DFT results

1. clean AlN(11-20), neutral Sn atom on Al's site, 1.07 nm² cell: HSE06-D3(BJ)//r2SCAN+rVV10 (remark: r2SCAN+rVV10 missed its lab check; the reference has a trapped carrier, so it depends on that one's depth) segregation energy from the fifth atomic layer to the surface layer, negative if favorable -3.10 eV, segregation energy from the fifth atomic layer to the second atomic layer (negative if favourable) -0.74 eV, E_seg(5→3), negative when segregation is favoured -0.60 eV, segregation energy from the fifth atomic layer to the fourth atomic layer (negative if favourable) -0.18 eV
2. clean AlN(11-20) surface, neutral S atom on N's site, periodic cell with a 1.07 nm² cross section: HSE06-D3(BJ)//r2SCAN+rVV10 (remark: r2SCAN+rVV10 missed its lab check; the reference has a trapped carrier, so it depends on that one's depth) segregation energy from the fifth atomic layer to the surface layer, negative if favorable -3.03 eV, segregation energy from the fifth atomic layer to the second atomic layer (negative if favourable) -1.37 eV, E_seg(5→3), negative when segregation is favoured -0.74 eV, segregation energy from the fifth atomic layer to the fourth atomic layer (negative if favourable) -0.32 eV
3. H-covered diamond (110) surface, neutral N atom on C's site, 1.07 nm² slab cell: HSE06-D3(BJ)//r2SCAN+rVV10 (remark: r2SCAN+rVV10 missed its lab check; a carrier lies partly on the slab's underside; its electronic state is in doubt; the deep dopant isn't neutral, so it depends on that reference) surface segregation energy from the fifth atomic layer (negative if favorable) -0.55 eV, segregation energy from the fifth to the second atomic layer (negative if favourable) -0.14 eV, ΔE_seg from the 5th to the 3rd atomic layer (negative favours segregation) -0.05 eV, energy of the substituent in layer 4 relative to layer 5 (negative if favourable) -0.01 eV, segregation energy from the fifth atomic layer to the top atomic layer, with that site's H gone to the gas as ½ H2 (negative if favourable) -2.58 eV